HSE predicts that a neutral Au monovacancy in CaAuZn2Ge in I4mm, tetragonal (25-atom host supercell) has a density of states within about 0.4 eV of the Fermi level of 0.279 states/eV per atom.
GGA-PBEsol gives Bi at the Te position (site 4 of 4) in Pb7SSe2Te4 in P1, triclinic (substituted fraction x = 1/8) a lattice constant a of 4.415 Å, a lattice constant b of 9.897 Å, a lattice constant c of 10.85 Å, a mean distance from the doped site to its 6 nearest neighbours of 3.172 Å and a change in volume per atom of -0.357 %.
LDA gives a neutral O monovacancy (site 5 of 5) in Al2Ge2O7 in P2_1/m, monoclinic (pure-element reservoirs, 44-atom supercell) (remark: doubtful: it includes the strain energy of another functional's geometry) a formation energy of 4.39 eV.
GGA-PBEsol gives RbNbI2Cl4 in P-1 a shear modulus (Hill average) of 3.61 GPa, a Young's modulus (Hill average) of 9.40 GPa, a highest zone-centre vibration of the computed cell of 332.7 cm⁻¹, a Poisson's ratio (Hill average) of 0.301, a longitudinal speed of sound in a polycrystal of 1.871 km/s and a transverse speed of sound in a polycrystal of 0.998 km/s.
GGA-PBEsol predicts that the neutral H interstitial in Mg2Ag3In in Cmmm, orthorhombic (36-atom host supercell) has a density of states within about 0.4 eV of the Fermi level of 0.214 states/eV per atom.
HSE predicts that Ag2CdSnSTe3 in Cm, monoclinic (remark: doubtful) has a calculated widest gap near the Fermi level of 0.643 eV.
rMS-RPBEl gives CsCl-type GdAl a net magnetic moment of 3.57 μB per atom.
r²SCAN predicts that a neutral Ti monovacancy in Ti2Mo8Ge3Si3 in P1, triclinic (pure-element reservoirs, 32-atom supercell) has a formation energy of 2.29 eV.
HSE gives Sn at the Pb position in Rb2PbTe2 in Ibam, orthorhombic (substituted fraction x = 1/6) a lattice constant a of 8.434 Å, a lattice constant b of 14.72 Å, a lattice constant c of 7.676 Å, a mean distance from the doped site to its 4 nearest neighbours of 3.104 Å and a change in volume per atom of -0.267 %.
vdW-DF3-opt2 predicts that Hf5Ti2C7 in P-1, triclinic has a density of states within about 0.4 eV of the Fermi level of 0.156 states/eV per atom.
HSE predicts that AuCu5Sn6 in P-31m, trigonal has a density of states within about 0.4 eV of the Fermi level of 0.278 states/eV per atom.
HSE gives Y4Fe4InGa in C2/m, monoclinic a density of states within about 0.4 eV of the Fermi level of 0.508 states/eV per atom, a shear modulus (Hill average) of 36.40 GPa, a Young's modulus (Hill average) of 95.67 GPa, a highest zone-centre vibration of the computed cell of 350.8 cm⁻¹, an energy of mixing from Y2Fe2In and Y2Fe2Ga in the Cmmm structure of 8.220 meV/atom and a Poisson's ratio (Hill average) of 0.314.
r²SCAN gives a neutral Te monovacancy (site 2 of 2) in Fr3TeSe in P3, trigonal (30-atom host supercell) (remark: doubtful: the moment doesn't fit the electron count, so bands are partly filled on this k-mesh) a net spin moment of the cell of 1 μB and a largest spin moment on one atom of 0.018 μB.
GGA-PBEsol gives MgAl2Se2S2 in C2, monoclinic a longitudinal speed of sound in a polycrystal of 4.657 km/s, a transverse speed of sound in a polycrystal of 2.492 km/s and an elastic Debye temperature of 291.1 K.
HSE12 gives a (001)-oriented surface of ullmannite-type IrSbSe in P2_13, cubic (6.2 Å thick) a calculated smallest direct gap of 1.137 eV.
SevenNet-0 (machine-learned potential) predicts that GdNiPd3In in R3m has a formation energy of -0.59 eV per atom.